Calculated properties

We ran HSE06 on orthorhombic AgLa₆Mg₅ (Cmmm, #65) (remark: doubtful: it includes the strain energy of another functional's geometry) and found that its formation energy is -0.17 eV per atom. We ran HISS on the (010) surface of VMo2 (P21/m) (10.9 Å film) and found that its workfunction is 4.66 eV. When Si substituting for Al in NiZnAl4 (Fddd) (1 in 16) is calculated with r²SCAN, the ΔE_sub is 0.21 eV. When a Rh-on-Hf substitution (15-fold site) in hexagonal Hf₅Si₃ (P6₃/mcm, #193) (1 of 20 replaced) is calculated with r²SCAN, the mean density of states in a window of roughly ±0.4 eV centred on EF is 0.502 states/eV per atom. When a (001) slab of monoclinic NaO₂S (P2/c, #13) (film thickness 8.6 Å) is calculated with HSE06, the workfunction is 4.20 eV. We ran PBEsol on a Mg-on-Co substitution in rhombohedral AlCoLa₂O₆ (R3̄, #148) (1 of 4 replaced) and found that its net spin magnetization integrated over the cell is 1 μB and its highest spin magnetic moment among all atomic sites is 0.259 μB. We ran MACE-MPA-0 (machine-learned potential) on a neutral Cl vacancy defect in tetragonal ClLuO₄Sb₂ (P4/mmm, #123) (pure-element reservoirs, 32-atom supercell) and found that its E_f is 2.49 eV. In the lab, bulk CdO (phase not stated) shows a band gap of 0.84 eV (100 K, indirect, thermoreflectance). We ran HSE12 on a (0001) slab of hexagonal CdO (P6₃/mmc, #194) (film thickness 4.7 Å) and found that its calculated VBM–CBM gap is 2.24 eV. We ran PBEsol on monoclinic CaGe₂N₂Sr (P2₁/m, #11) and found that its average Ge nearest-neighbor distance is 1.835 angstrom. When a neutral Al vacancy (next to 8 Al and 4 W) in W2RhAl5 (P4/mmm) (32-atom cell) is calculated with r²SCAN, the mean density of states in a window of roughly ±0.4 eV centred on EF is 0.650 states/eV per atom. We ran AM05 on cubic IrTa₇ (Pm3̄, #200) and found that its mean density of states in a window of roughly ±0.4 eV centred on EF is 0.876 states/eV per atom. We ran PET-OMat-S (machine-learned potential) on MgHgZn2S4 (R3m) and found that its lowest q = 0 optical phonon frequency ν_opt (minus sign if imaginary) is 32.50 cm-1.